DFT results

r2SCAN gives the (10-11) facet of titanium molybdenum nitride (Ti₉Mo₆N₁₄) [P6₃/mcm] a γ_surf of 2.3 J m-2.